| Crystal | Case | Method | r(Zr–N) for the bond being broken [Å] | Mayer bond order for the Zr-N bond being cleaved | Breaking Si-Si bond distance [Å] | Mayer bond order of the breaking Si-Si bond | Zr-Si distance (forming bond) [Å] | BO_Mayer(Zr–Si) of the forming bond |
|---|---|---|---|---|---|---|---|---|
| saddle point (TS) located for the gas-phase silylation Zr(N(CH3)2)4 + Si2H6 → Zr(N(CH3)2)3(SiH3) + SiH3N(CH3)2 | singlet-state reaction | ωB97X-D3(BJ) | 2.32 | 0.35 | 2.57 | 0.62 | 2.90 | 0.42 |